Simulation summary

## TaNbBi2 (space group Imm2)
PET-OMAD-S (machine-learned potential) results
minimum optical phonon frequency ω_min at the Γ point (imaginary modes negative): 82.19 cm^-1